Compound & Space group & System & Functional & Average outward displacement of the defect's nearest neighbors [Å] & Largest displacement of a host atom [Å] \\
\hline
PtPdNi2 & Pmmm, no. 47 & neutral point defect Pd_Pt, 32 atoms/cell & DFT-PBE & 0.004 & 0.018 \\
Ti2CN & R-3m, no. 166 & neutral point defect N_C, 28 atoms/cell & DFT-PBEsol & 0.006 & 0.009 \\
alpha-Cs3Sb2Cl9 & P321 & neutral Cs vacancy (site 2 of 2), 28-atom cell & DFT-PBE & -0.015 & 0.138 \\
ThGaSi & I-4m2, no. 119 & neutral point defect v_Th (next to 4 Ga and 8 Si), 30 atoms/cell & DFT-r2SCAN & -0.056 & 0.167 \\
lithium aluminum disulfide (LiAlS2) & P3m1, no. 156 & neutral point defect v_Al, 36 atoms/cell & DFT-PBE & 0.198 & 0.464 \\
Ta3NbC3Si & Immm, no. 71 & neutral point defect v_C (next to 2 Nb and 4 Ta), 32 atoms/cell & DFT-r2SCAN & 0.039 & 0.118 \\
MoPO5 & P4/n & neutral O vacancy (1-fold site), 28-atom cell & DFT-r2SCAN & 0.514 & 0.514 \\
Al3PAsSb & P3m1 & neutral Al vacancy (next to 3 P and 1 Sb), 24-atom cell & DFT-r2SCAN & 0.014 & 0.403 \\
YSi2TaO8 & I-4, no. 82 & neutral point defect v_Si (site 1 of 2), 24 atoms/cell & DFT-r2SCAN & 0.217 & 0.248 \\
TaW7N8 & Pm & neutral N vacancy (site 8 of 8), 32-atom cell & DFT-r2SCAN & -0.027 & 0.070 \\
ZrTi3Si8 & Amm2, no. 38 & neutral point defect Zr_Ti (site 1 of 2), 36 atoms/cell & DFT-r2SCAN & 0.049 & 0.071 \\
InGaPSb & P3m1, no. 156 & neutral point defect In_Sb, 36 atoms/cell & DFT-PBE & -0.042 & 0.242 \\
barium orthotitanate (Ba2TiO4) & I4/mmm, no. 139 & neutral point defect v_Ba, 35 atoms/cell & DFT-PBE & 0.104 & 0.170 \\
half-Heusler YAuSn & F-43m & neutral Y-on-Au antisite, 24-atom cell & DFT-r2SCAN & 0.115 & 0.211 \\
TaWS4 & P-6m2 & neutral S vacancy (next to 3 W), 24-atom cell & PBE+D3(BJ) & -0.036 & 0.040 \\
SnGe3Se2Te2 & P1, no. 1 & neutral point defect v_Te (next to 5 Ge and 1 Sn), 32 atoms/cell & DFT-PBEsol & -0.239 & 1.028 \\
Si2GeSn & P3m1, no. 156 & neutral point defect v_Sn, 36 atoms/cell & DFT-r2SCAN & -0.493 & 0.664 \\
CuPt-ordered InGaP2 & - & neutral point defect v_P (next to 3 Ga and 1 In), +1.5% biaxial strain in the (0001) plane (cubic {111}), 28-atom supercell & DFT-PBE & -0.019 & 0.770 \\
GeSi5C6 & P3m1 & neutral C vacancy (site 4 of 6), 48-atom cell & DFT-PBEsol & 0.004 & 0.128 \\
InSb & P3m1 & neutral Sb vacancy, 36-atom cell & DFT-PBE & -0.059 & 0.675 \\
WMoS4 & P-6m2, no. 187 & neutral point defect v_S (next to 3 W), +2.25% biaxial strain in the (0001) plane, 24-atom supercell & PBE+D3(BJ) & -0.038 & 0.043 \\
Be2Ir4GaAl & R-3m, no. 166 & neutral point defect Be_Ga, 32 atoms/cell & DFT-r2SCAN & -0.054 & 0.057 \\
CuInGeS4 & I-4, no. 82 & neutral point defect Cu_Ge, 35 atoms/cell & DFT-PBE & 0.002 & 0.097 \\
Ga3AlAs4 & Amm2 & neutral Al vacancy, 32-atom cell & DFT-PBE & -0.197 & 0.224 \\